We ran PET-OMAD-S (machine-learned potential) on SnInAu6 (P-6m2) and found that its GH is 11.84 GPa, its modulus of elasticity (Hill average) is 34.39 GPa, its c11 is 128.4 GPa, its c12 is 105.7 GPa, its c13 is 119.3 GPa and its c33 is 138.0 GPa.